Simulation summary

## cyclo[C(CH2CH3)CHCH(O)CHCH] adsorbed on Ru(10-11)
rev-vdW-DF2 results
adsorbate net charge from Bader charge analysis: -0.92 e
work function change upon adsorption at one adsorbate per 0.93 nm²: -0.98 eV
maximum harmonic vibrational wavenumber of the adsorbate: 3054 cm-1